When a Cl substitutional on O adjacent to a S substitutional on O (Cl_O–S_O) in monoclinic gallium(III) oxide (charge +1, on the O site with 3 Ga at 1.84 to 1.94 Å, atom: Cl with 3 Ga at 2.26 to 2.47 Å and 3 O at 2.82 to 2.91 Å, part of the defect) is calculated with HSE06 ΔSCF on r²SCAN geometries (remark: such values missed their lab check, which had only other elements), the Cl 2p core-level binding energy shift relative to substitutional Cl on the O site in charge state +1 is -0.08 eV.
We ran PBEsol ΔSCF on r²SCAN geometries on a Cl substitutional on C adjacent to a Ga substitutional on Si (Cl_C–Ga_Si) in 4H-silicon carbide (4H polytype, charge 0, on the Si site with 4 C at 1.89 to 1.90 Å and the C site with 4 Si at 1.88 to 1.90 Å, atom: Cl with 3 Si at 2.21 to 2.58 Å and 1 Ga at 2.35 Å, part of the defect) (remark: such values missed their lab check, which had only other elements) and found that its Cl 2p core-level binding energy shift relative to substitutional Cl on the C site in charge state +3 is -1.73 eV.
When a Cl substitutional on S adjacent to a Zn vacancy (Cl_S–V_Zn) in cubic zinc sulphide (charge -1, atom: Cl with 3 Zn at 2.44 Å, part of the defect) is calculated with HSE06 ΔSCF on r²SCAN geometries (remark: such values missed their lab check, which had only other elements), the Cl 2p core-level binding energy shift relative to substitutional Cl on the S site in charge state +1 is -1.07 eV.